Within r²SCAN shifted to the HSE06 gap, Li2MnHfS4 in P2/m, #10 is found to have an index of refraction at 589 nm almost perpendicular to the ab-plane of 2.56, an index of refraction along b at a wavelength of 589 nm of 2.86 and a n (λ = 589 nm, E at 7° to a) of 2.99.
IrS4 in P2_1/c, #14 was studied in r²SCAN+rVV10, where its small-sphere absorption in water over the 400–700 nm range equals 9.4 μm²/μm³ and its small-sphere absorption in water over the 700–1350 nm range equals 9.6 μm²/μm³.